First-principles data

CsLiTiF6 (P312) was studied in PET-MAD-S 1.6 (machine-learned potential), where its shear modulus (Hill average) equals 12.36 GPa, its Young's modulus (Hill average) equals 32.39 GPa, its elastic constant C11 equals 46.51 GPa, its elastic constant C12 equals 19.42 GPa, its elastic constant C13 equals 19.34 GPa and its elastic constant C33 equals 47.25 GPa.
Within MS0, C substituting for N (site 3 of 6) in TaW2N3 (P3m1) (1 in 24) (remark: doubtful: it includes the strain energy of another functional's geometry) is found to have a substitution energy of 1.47 eV.
the CeCuOS(100) surface (P4/nmm, tetragonal) (d_slab = 3.8 Å) was studied in HSE (remark: doubtful: it includes the strain energy of another functional's geometry), where its surface energy equals 0.72 J/m².
Y₂CSe (R3̄m, rhombohedral) was studied in vdW-DF3-opt1, where its volume equals 19.6 Å³ per atom.
IrNi (R3̄m, rhombohedral) was studied in GGA-PBEsol, where its volume equals 12.4 Å³ per atom.
The (010) surface of Sc3TeSe (P21/m) (7.8 Å film) was studied in HSE, where its calculated band gap equals 0.00 eV.
Within EAM (force field), Pd5Ag2Au (Cmmm) is found to have a transverse speed of sound in a polycrystal of 1.788 km/s and an elastic Debye temperature of 241.6 K.
Within r²SCAN, the neutral point defect V_Pt (next to 8 Mg and 4 Pt) in Mg₆Pt₅Au (P2/m, monoclinic) (supercell of 24 atoms) is found to have a mean outward shift of the defect site's first shell of neighbours of -0.019 Å and a largest shift of a host atom of 0.053 Å.
The point defect Fe_Cu in SrCuIn₃ (I4mm, tetragonal) (1/5 substitution) was studied in r²SCAN, where its density of states within about 0.4 eV of the Fermi level equals 0.391 states/eV per atom, its spin polarisation near the Fermi level equals -6.17 % and its largest spin moment on one atom equals 3.032 μB.
The point defect N_O in H₂MnOCl₂ (Pnma, orthorhombic) (1/8 substitution) was studied in r²SCAN, where its substitution energy equals 3.52 eV.
Within r²SCAN, CoCu₄ (R3̄m, rhombohedral) is found to have an energy of formation of 0.05 eV per atom.
Within r²SCAN, Ba₂Ni₃PdP₈ (P4̄m2, tetragonal) is found to have a volume of 18.1 Å³ per atom.
The (11-20) surface of Hf4InGaN2 (P-6m2) (8.0 Å film) was studied in MS-B86bl (remark: doubtful), where its density of states within about 0.2 eV of the Fermi level equals 0.522 states/eV per atom.
Within r2SCAN+rVV10, the point defect Ag_Mg (site 5 of 7) in Mg₁₄ZrAl (Amm2, orthorhombic) (1/28 substitution) is found to have a density of states within about 0.4 eV of the Fermi level of 0.419 states/eV per atom.
the Sc₄PtCu₂Ga(101̄0) surface (R3̄m, rhombohedral) (d_slab = 6.6 Å) was studied in r²SCAN, where its work function equals 3.42 eV.
Within PET-MAD-S 1.6 (machine-learned potential), the TaIrAl(101̄0) surface (P6̄2m, hexagonal) (d_slab = 12.8 Å) is found to have a surface energy of 2.56 J/m².
Within GGA-PBEsol, the Zr₄NiAg(101) surface (P4/mcc, tetragonal) (d_slab = 6.2 Å) is found to have a work function of 3.63 eV.
The (001) surface of PdCuSn (I4/mmm) (13.5 Å film) was studied in r2SCAN+SOC, where its surface energy equals 0.82 J/m².
A sheet of BiSbSe2Te (P21/m) (2 layers) was studied in r2SCAN+D3(BJ), where its cleavage energy equals 0.33 J/m².
Within r²SCAN, Cu2CdGeS2Te2 (P1) is found to have a volume of 23.9 Å³ per atom.
Measurements on undoped Mg2SiO4 (forsterite, Pnma) find a band gap of 7.8 eV. The point defect H_O in spinel magnesium orthosilicate (1/32 substitution) was studied in DD-RSH-CAM, where its calculated widest gap near the Fermi level equals 5.481 eV, its calculated gap between filled and empty levels equals 3.637 eV, its net spin moment of the cell equals 1 μB and its largest spin moment on one atom equals 0.047 μB.
Within MS1, the (11-20) surface of InAl4AsSb4 (R3m) (8.7 Å film) (remark: doubtful: it includes the strain energy of another functional's geometry) is found to have a surface energy of 0.56 J/m².
Ca₂Y₃S₆ (C2/m, monoclinic) was studied in HSE (remark: doubtful), where its density of states within about 0.4 eV of the Fermi level equals 0.216 states/eV per atom.
Within LDA, BiGaO₃ (Pmc2₁, orthorhombic) is found to have a calculated band gap of 2.43 eV.